Formula; System; Method; net Bader charge of the adsorbate [e]; ΔWF on adsorption [eV]; Upper end of the adsorbate's harmonic vibrational spectrum [cm⁻¹]
H₂O on Cl/Mo(321) at an Cl precoverage of 7.2 atoms/nm²; lateral cell area: 1.11 nm²; rev-vdW-DF2; 0.00; -0.37; 3534
Co(acac)2 adsorbed on Co/Si-terminated CoSi(100) precovered with 10.2 H per nm²; 1.56 nm² cell, acac: acetylacetonate; rev-vdW-DF2; -0.23; -1.08; 3099
Me-amd adsorbed on Ru(10-15) precovered with 3.0 O per nm²; 1.35 nm² cell, Me-amd: N,N'-dimethylacetamidinate; rev-vdW-DF2; -0.25; -0.85; 3055